Simulation summary

[r2SCAN ΔSCF on r2SCAN+rVV10 geometries] clean monoclinic HfO2(-111) surface, C atom (in C2H6ClSi; bonded to 3 H and Si; one of 2 alike) of reacted SiMe2Cl2 (split into C2H6ClSi (on Hf and O) and Cl (on Hf)), surface coverage 0.76 nm⁻² (remark: its lab check passed, but had no case like this; other products may be lower): E_B(C 1s) (adsorbate-free surface E_vac = 0, calibrated to one experimental line) = 289.77 eV
[HSE06 ΔSCF on r2SCAN+rVV10 geometries] hydroxyl-covered (0001) face of alpha-Al2O3 bearing 15.3 bridged OH groups per square nanometre, C atom (in a molecule with no bond to the surface; bonded to 3 H and Hf) of intact adsorbed Hf(MeCp)2Me(OMe), surface coverage 0.73 nm⁻² (remark: its lab check passed, but had no case like this): E_B(C 1s) (adsorbate-free surface E_vac = 0, calibrated to one experimental line) = 287.66 eV
[r2SCAN ΔSCF on r2SCAN+rVV10 geometries] α-cristobalite SiO2(101) with 4.9 single silanols per nm², C atom (in C12H14O3Y; bonded to H, O and 2 C) of the adsorbed product of the step O-Y(MeCp)2* + O3 → O-Y(MeCp)(MeCpO3)* (earlier: Y(MeCp)3 binds at O-H and loses MeCp as MeCpH), coverage 0.61 per nm² (remark: its lab check passed, but had no case like this; the product may have lower forms): E_B(C 1s) (adsorbate-free surface E_vac = 0, calibrated to one experimental line) = 291.67 eV
[r2SCAN ΔSCF on r2SCAN+rVV10 geometries] clean (100) surface of germanium with p(2×2) ordering of buckled dimers, C atom (bonded to 3 H and C; one of 4 alike) of intact adsorbed SiH3(NiPr2), surface coverage 0.78 nm⁻² (remark: its lab check passed, but had no case like this): E_B(C 1s) (adsorbate-free surface E_vac = 0, calibrated to one experimental line) = 290.10 eV
[HSE06 ΔSCF on r2SCAN+rVV10 geometries] β-Si3N4 (0001) surface holding 6.0 F atoms and 6.0 NH species per nm², C atom (bonded to 3 H and Al; one of 2 alike) of intact adsorbed AlMe2(OiPr), surface coverage 0.67 nm⁻² (remark: its lab check passed, but had no case like this; at best metastable, as a reacted form is lower): E_B(C 1s) (adsorbate-free surface E_vac = 0, calibrated to one experimental line) = 288.42 eV
[HSE06 ΔSCF on r2SCAN+rVV10 geometries] hydroxylated monoclinic ZrO2(-111) surface (4.5 bridging OH/nm²), C atom (bonded to H, N and C) of intact adsorbed pyrrole, surface coverage 0.75 nm⁻² (remark: its lab check passed, but had no case like this): E_B(C 1s) (adsorbate-free surface E_vac = 0, calibrated to one experimental line) = 290.07 eV
[r2SCAN ΔSCF on r2SCAN+rVV10 geometries] O-precovered Ru(0001) (0.25 ML, hcp sites, 2×2), C atom (bonded to 3 C and Hf; one of 2 alike) of intact adsorbed Hf(MeCp)2Me(OMe), surface coverage 0.57 nm⁻² (remark: its lab check passed, but had no case like this; at best metastable, as a reacted form is lower): C 1s core-level binding energy (CLBE, Fermi-level reference, aligned to one measured peak) = 284.67 eV